Crystal; Symmetry; Functional; Result
HfTiV₂Se₂Te₆; P1, No. 1; HISS; net magnetic moment μ 0.33 μ_B/atom
RuPtNi4Si6; Pmm2; DFT (PBEsol); mean density of states in a window of roughly ±0.4 eV centred on EF 0.249 states/eV per atom